Computed values

crystal	symmetry	functional	density [g/cm³]	mean distance to the nearest neighbour [Å]	lattice constant a [Å]	lattice constant c [Å]	mean distance from the Bi site to its 4 nearest neighbours [Å]
InAlPBi	R3m	DFT-PBEsol	5.574	2.506	4.322	21.09	2.740